Computed values

Ca-Ag-Zn compound Ca2Ag5Zn5 (Pmmm); r2SCAN meta-GGA; incompressibility 76 GPa
cerium hafnium oxide CeHfO4 (C2/c); r2SCAN meta-GGA; incompressibility 152 GPa